First-principles data

Fe on Ga's site next to interstitial N in wurtzite GaN (P63mc) (charge +2, spin 2, about C1 symmetry, nucleus: Ga with 4 N at 1.93 to 1.96 Å, 3.18 Å from the atom with the most spin) was studied in r2SCAN on HSE06 geometries (remark: may be spin-contaminated; the isotropic part lacks core polarization; in a test radical the isotropic part was over 25% off the all-electron value), where its A_iso(⁶⁹Ga) equals 8.89 MHz and its axial hyperfine coupling constant b of ⁶⁹Ga (with A∥ = a + 2b) equals 1.29 MHz.

Within r2SCAN on HSE06 geometries, O replacing As neighboring B replacing Ga in zinc-blende gallium(III) arsenide (charge 0, spin 1/2, about C3v symmetry, nucleus: Ga with 4 As at 2.45 to 2.47 Å, 3.61 Å from the atom with the most spin, mean of 3 alike) (remark: this charge is never the stable one; the isotropic part lacks core polarization; in a test radical the isotropic part was over 25% off the all-electron value) is found to have an A_iso(⁶⁹Ga) of 299 MHz and an axial hyperfine coupling constant b of ⁶⁹Ga (with A∥ = a + 2b) of 8.89 MHz.

A vacant Ga site neighboring S replacing O in monoclinic gallia (charge 0, spin 1/2, on the Ga site with 4 O at a mean 1.84 Å and the O site with 3 Ga at a mean 1.87 Å, about C1 symmetry, nucleus: Ga with 6 O at 1.92 to 2.13 Å, 3.63 Å from the atom with the most spin) was studied in PBEsol on HSE06 geometries (remark: a lower, rearranged state exists; the isotropic part lacks core polarization), where its A_iso(⁶⁹Ga) equals -9.46 MHz and its axial hyperfine coupling constant b of ⁶⁹Ga (with A∥ = a + 2b) equals 1.26 MHz.

Within r2SCAN on HSE06 geometries, Ga on P's site in zinc-blende GaP (F-43m) (charge -1, spin 1/2, about Cs symmetry, nucleus: Ga with 1 Ga at 2.35 Å and 3 P at 2.37 to 2.38 Å, 2.35 Å from the atom with the most spin) (remark: the isotropic part lacks core polarization; in a test radical the isotropic part was over 25% off the all-electron value) is found to have an A_iso(⁶⁹Ga) of -42.9 MHz and an axial hyperfine coupling constant b of ⁶⁹Ga (with A∥ = a + 2b) of -0.90 MHz.